Calculated properties

crystal  space group  theory  remark  net spin moment [Bohr magnetons per atom]
FeAu4PdSb  No. 123  PBEsol  not the ground state  0.00